First-principles data

crystal & symmetry & system & functional & remark & result \\
\hline
YIr4Ga6 (001) surface & No. 121 & 13.8 Å thin film & HISS & - & workfunction 4.50 eV \\
Sr2Pt3NiAl4 & No. 21 & substitutional K on the Sr site, sublattice concentration 1/6 & PBEsol & - & DOS near E_F (about ±0.4 eV) 0.505 states/eV per atom \\
In4PAs3 & Cm & (010) surface, 8.5 Å film & r2SCAN & - & computed minimum vertical band gap 1.268 eV \\
SnTe2 & R-3m & sheet, 1 layer & SevenNet-0 (machine-learned potential) & doubtful: it includes the strain energy of another functional's geometry & formation energy -0.18 eV/atom \\